First-principles data

crystal; symmetry; case; method; remark; result
Y2CoNiO6; R-3, no. 148; Zn dopant on a Ni site, substituted fraction x = 1/4; r2SCAN+rVV10; -; "net spin moment of the cell 10 μB; largest spin moment on one atom 1.502 μB"
LiMgCl2Br; P2_1/m, no. 11; -; AM05; -; theoretical band gap 5.0 eV
AuAg2In (100) surface; I4/mmm, no. 139; slab thickness = 8.2 Å; r2SCAN+SOC; doubtful; density of states within about 0.2 eV of the Fermi level 0.373 states/eV per atom
Ta2TiC3; P-3m1, no. 164; neutral Ti-on-Ta antisite defect (site 1 of 2), 48-site supercell; DFT-PBEsol; -; density of states within about 0.4 eV of the Fermi level 0.305 states/eV per atom
TaNb2W2Mo; Cmmm, no. 65; -; DFT-r2SCAN; -; density of states within about 0.2 eV of the Fermi level 0.693 states/eV per atom
HfPd6Ag; P4/mmm, no. 123; Pt dopant on a Pd site (next to 4 Ag and 8 Pd), substituted fraction x = 1/24; DFT-HSE06; -; density of states within about 0.4 eV of the Fermi level 0.512 states/eV per atom
scheelite-type rubidium perrhenate (001) surface; -; slab thickness = 16.2 Å; DFT-HSE06; -; ionization potential 8.7 eV
Ti3AuAl2 (110) surface; P4/mmm, no. 123; slab thickness = 6.0 Å; r2SCAN+SOC; -; surface energy 1.8 J/m2
FrCdI3 (001) surface; C2/m, no. 12; slab thickness = 12.2 Å; mBEEF; -; ionization potential 6.5 eV
Sb2AsTeS; C2/m, no. 12; -; HSE06+D3(BJ); doubtful: it includes the strain energy of another functional's geometry; energy of mixing from Sb2AsS2 and Sb2AsTe2 in the C2/m structure 4.005 meV/atom
Mg25Sn2Te27; Cm, no. 8; near configuration; DFT-HSE06; -; shortest distance between the two Sn atoms 4.509 Å
PdAg8 (100) surface; I4/mmm, no. 139; slab thickness = 8.6 Å; HISS; -; work function 4.0 eV
RuNi2Al3 (101) surface; P4/mmm, no. 123; slab thickness = 5.6 Å; DFT-PBEsol; -; density of states within about 0.2 eV of the Fermi level 0.646 states/eV per atom
Ti4MoBi (100) surface; C2/m, no. 12; slab thickness = 14.3 Å; DFT-HSE06; -; work function 3.4 eV
Ni2AgTe3; P-3m1; neutral Ag-on-Ni antisite (next to 6 Te), 36-atom cell, from the pure elements; DFT-HSE06; doubtful: it includes the strain energy of another functional's geometry; formation energy 0.7 eV
Sc2VO5; I-4, no. 82; Nb dopant on a vanadium site (4-fold site), substituted fraction x = 1/5; r2SCAN+rVV10; -; "net spin moment of the cell 5 μB; largest spin moment on one atom 1.011 μB"